CdGa4O7 [C2/c] by B3PW91 => calculated band-gap energy 4.01 eV
Ni3AuN [Pm-3m] by vdW-DF-C09 => DOS near EF (about ±0.4 eV) 1.162 states/eV per atom